Calculated properties

- WAl (space group P4/nmm): derived from our DFT code (r²SCAN), and from the RPA on the lowest face (on RPBE's orbitals, with r²SCAN's relaxation) shear modulus times atomic spacing, normalized by the random-phase approximation (RPA) surface energy 21.9
- TaZn2Ga (space group P4/mmm): derived from our DFT code (r²SCAN), and from the RPA on the lowest face (on RPBE's orbitals, with r²SCAN's relaxation) shear modulus times atomic spacing, normalized by the random-phase approximation (RPA) surface energy 12.2
- tetragonal CuSb₃Zr₂ (space group P-4m2): derived from our DFT code (r²SCAN+rVV10), and from the RPA on the lowest face (on RPBE's orbitals, with r²SCAN+rVV10's relaxation) shear modulus times atomic spacing, normalized by the random-phase approximation (RPA) surface energy 15.4
- CsCl-type CdLu (space group Pm-3m): derived from VASP (r²SCAN), and from the RPA on the lowest face (on RPBE's orbitals, with r²SCAN's relaxation) shear modulus times atomic spacing, normalized by the random-phase approximation (RPA) surface energy 8.17
- D022 Ni₃W: derived from our DFT code (r²SCAN), and from the RPA on the lowest face (on RPBE's orbitals, with r²SCAN's relaxation) shear modulus times atomic spacing, normalized by the random-phase approximation (RPA) surface energy 8.8
- C11b Ni₂Ta: derived from our DFT code (r²SCAN), and from the RPA on the lowest face (on RPBE's orbitals, with r²SCAN's relaxation) shear modulus times atomic spacing, normalized by the random-phase approximation (RPA) surface energy 7.9
- tetragonal Be₄Nb (space group I4/mmm): derived from our DFT code (r²SCAN), and from the RPA on the lowest face (on RPBE's orbitals, with r²SCAN's relaxation) shear modulus times atomic spacing, normalized by the random-phase approximation (RPA) surface energy 10.0
- trigonal AlCo₂Si₂ (space group P-3m1): derived from our DFT code (r²SCAN), and from the RPA on the lowest face (on RPBE's orbitals, with r²SCAN's relaxation) shear modulus times atomic spacing, normalized by the random-phase approximation (RPA) surface energy 14.1
- B2 CaCd (space group Pm-3m): derived from VASP (r²SCAN), and from the RPA on the lowest face (on RPBE's orbitals, with r²SCAN's relaxation) shear modulus times atomic spacing, normalized by the random-phase approximation (RPA) surface energy 8.23
- hexagonal Ga₃LaPd₂ (space group P6/mmm): derived from our DFT code (r²SCAN), and from the RPA on the lowest face (on RPBE's orbitals, with r²SCAN's relaxation) shear modulus times atomic spacing, normalized by the random-phase approximation (RPA) surface energy 9.7
- B2 AgLi: derived from VASP (r²SCAN), and from the RPA on the lowest face (on RPBE's orbitals, with r²SCAN's relaxation) shear modulus times atomic spacing, normalized by the random-phase approximation (RPA) surface energy 4.3
- beta′-AgZn: derived from our DFT code (r²SCAN), and from the RPA on the lowest face (on RPBE's orbitals, with r²SCAN's relaxation) shear modulus times atomic spacing, normalized by the random-phase approximation (RPA) surface energy 5.39
- orthorhombic MgNi₂Sr (space group Pmma): derived from our DFT code (r²SCAN), and from the RPA on the lowest face (on RPBE's orbitals, with r²SCAN's relaxation) shear modulus times atomic spacing, normalized by the random-phase approximation (RPA) surface energy 13.1
- orthorhombic Ni₅Ta (space group Cmmm): derived from our DFT code (r²SCAN), and from the RPA on the lowest face (on RPBE's orbitals, with r²SCAN's relaxation) shear modulus times atomic spacing, normalized by the random-phase approximation (RPA) surface energy 9.0
- tetragonal GaSrZn₃ (space group I4mm): derived from our DFT code (r²SCAN), and from the RPA on the lowest face (on RPBE's orbitals, with r²SCAN's relaxation) shear modulus times atomic spacing, normalized by the random-phase approximation (RPA) surface energy 9.1
- CaB6 (space group Pm-3m): derived from our DFT code (r²SCAN), and from the RPA on the lowest face (on RPBE's orbitals, with r²SCAN's relaxation) shear modulus times atomic spacing, normalized by the random-phase approximation (RPA) surface energy 9.0
- tetragonal Dy₂NiSb₄ (space group P-4m2): derived from our DFT code (r²SCAN+rVV10), and from the RPA on the lowest face (on RPBE's orbitals, with r²SCAN+rVV10's relaxation) shear modulus times atomic spacing, normalized by the random-phase approximation (RPA) surface energy 12.4
- YCu4Ga (space group Cmmm): derived from our DFT code (r²SCAN), and from the RPA on the lowest face (on RPBE's orbitals, with r²SCAN's relaxation) shear modulus times atomic spacing, normalized by the random-phase approximation (RPA) surface energy 8.4
- cubic Cu₄LiTh (space group F-43m): derived from our DFT code (r²SCAN), and from the RPA on the lowest face (on RPBE's orbitals, with r²SCAN's relaxation) shear modulus times atomic spacing, normalized by the random-phase approximation (RPA) surface energy 6.8
- tetragonal NiTiY (space group P4/nmm): derived from our DFT code (r²SCAN), and from the RPA on the lowest face (on RPBE's orbitals, with r²SCAN's relaxation) shear modulus times atomic spacing, normalized by the random-phase approximation (RPA) surface energy 7.37
- D022 Ni₃V (space group I4/mmm): derived from our DFT code (r²SCAN), and from the RPA on the lowest face (on RPBE's orbitals, with r²SCAN's relaxation) shear modulus times atomic spacing, normalized by the random-phase approximation (RPA) surface energy 9.4
- tetragonal AuSb₃Zr₂ (space group P-4m2): derived from our DFT code (r²SCAN), and from the RPA on the lowest face (on RPBE's orbitals, with r²SCAN's relaxation) shear modulus times atomic spacing, normalized by the random-phase approximation (RPA) surface energy 12.7
- tetragonal CuSb₄Y₂ (space group P-4m2): derived from our DFT code (r²SCAN+rVV10), and from the RPA on the lowest face (on RPBE's orbitals, with r²SCAN+rVV10's relaxation) shear modulus times atomic spacing, normalized by the random-phase approximation (RPA) surface energy 13.1
- D022 Al₃Ti: derived from our DFT code (r²SCAN), and from the RPA on the lowest face (on RPBE's orbitals, with r²SCAN's relaxation) shear modulus times atomic spacing, normalized by the random-phase approximation (RPA) surface energy 14.7